Calculated properties

| formula | system | functional | result |
|---|---|---|---|
| vacancy-compensated Ba-doped Pca2₁ Hf₀.₅Zr₀.₅O₂, Ba on 6.25% of cation sites and vacancies on 3.12% of O sites | stress-free, one quasi-random Hf15Zr15Ba2O62 cell | r2SCAN+rVV10 | average volume per cation 34.15 Å³; ⟨δ_polar⟩ of the anions from fluorite sites 0.295 angstrom |
| antipolar Pbca phase of ZrO₂ with Mg substituted on 3.12% of the cation sites and 1.56% of the O sites vacant for charge compensation | clamped to the polar phase's (111) plane at -1% biaxial strain, in its own lowest orientation, one quasi-random Zr31MgO63 cell | r2SCAN+rVV10 | average volume per cation 33.41 Å³; average in-plane normal stress, (σ_1 + σ_2)/2, tension positive -2.4 GPa |